Ag2SiP2 (I-42d)
functional: r²SCAN
number of electrons in occupied 4d states per Ag atom: 9.8
barycentre of the filled part of the Ag 4d band referenced to the valence band edge E_v: -4.54 eV
number of electrons in occupied 3p states per Si atom: 2.5
number of electrons in occupied 3p states per P atom: 4.0
barycentre of the filled part of the P 3p band referenced to the valence band edge E_v: -3.73 eV

double perovskite IrYSr₂O₆ (P2₁/c)
functional: r²SCAN
saturation magnetisation μ_0M_s: 0.17 T
degree of spin polarisation at the Fermi energy: -100 %

Sn₂Am₂O₇ (Fd3̄m)
functional: r²SCAN
number of electrons in occupied 5p states per Sn atom: 0.9
barycentre of the filled part of the Sn 5p band referenced to the valence band edge E_v: -5.66 eV
number of electrons in occupied 2p states per O atom: 4.9
barycentre of the filled part of the O 2p band referenced to the valence band edge E_v: -4.21 eV

IrRu₃Y₂ (R3̄m)
functional: r²SCAN
absolute local spin moment on Ru including SOC: 0.31 μ_B

GaGeSb (P3̄m1)
functional: r2SCAN+rVV10
second-order elastic constant C11: 108 GPa
second-order elastic constant C12: 33.5 GPa
second-order elastic constant C13: 29.2 GPa
second-order elastic constant C33: 125 GPa
second-order elastic constant C44: 33.6 GPa
second-order elastic constant C14: -9.3 GPa

Nb₅S₄ (I4/m)
functional: r²SCAN
EFG V_zz (S): 1.92 ×10²¹ V/m²
η_Q(S): 0.70
absolute value of eQV_zz/h at the sulfur nucleus: 3.23 MHz
max. NQR freq. (S): 1.74 MHz

osmium tetroxide (C2/c)
functional: r2SCAN+rVV10
electron density-of-states effective mass: 4.1 m0
N_c at 300 K: 2.1e+20 per cm³
energy separation to the next conduction band: 0.00 eV
m_h: 5.5 m0
hole DOS effective mass: 11 m0
effective density of states in the valence band at 300 K: 8.9e+20 per cm³

PdCuIn4 (P4/mmm)
functional: r²SCAN
ε_2 at 0.5 eV excluding the intraband (Drude) term: 68
ε_2 at 0.75 eV excluding the intraband (Drude) term: 58
ε_2 at 1 eV excluding the intraband (Drude) term: 26
ε_2 at 1.25 eV excluding the intraband (Drude) term: 16
ε_2 at 1.5 eV excluding the intraband (Drude) term: 14
ε_2 at 2 eV excluding the intraband (Drude) term: 20